Computed values

Compound & Symmetry & System & Theory & Remark & Result \\
\hline
CuSO4 & - & Cl substituting for O (1-fold site) in a sheet, 1 in 16 & PBEsol+D3(BJ) & not the ground state & net spin moment of the cell 3 μB; largest spin moment on one atom 0.520 μB \\
Zn$_6$S$_5$Te & C2 & (100) face, 17.4 Å thick film & PBEsol & - & theoretical smallest direct gap 1.796 eV \\
Fe$_2$Co$_3$Ga & P$\bar{3}$m1 & - & r2SCAN & - & theoretical band gap 0.00 eV \\
Ti3In & Pm-3n & neutral Ti-on-In antisite, 32-atom cell, In-rich & TM & doubtful: it includes the strain energy of another functional's geometry & defect formation energy 1.32 eV \\
Au$_4$In$_3$Sn$_3$Sb$_2$ & Cm & neutral V$_{\mathrm{Au}}$ (next to 5 In and 3 Sb), 36 atoms per supercell & vdW-DF-C09 & - & density of states within about 0.4 eV of the Fermi level 0.413 states/eV per atom \\
ordered In$_{0.4}$Ga$_{0.6}$N & I$\bar{4}$m2 & O$_{\mathrm{N}}$ (site 2 of 3), sublattice concentration 1/25 & LDA & doubtful: it includes the strain energy of another functional's geometry & substitution energy -1.53 eV \\
CsCaBr$_3$ & Cmcm & (100) face, 4.3 Å thick film & HSE12s & - & theoretical band gap 5.42 eV \\
TiVMoPt & F-43m & (110) surface, 6.5 Å film & PBEsol & - & density of states within about 0.2 eV of the Fermi level 1.032 states/eV per atom \\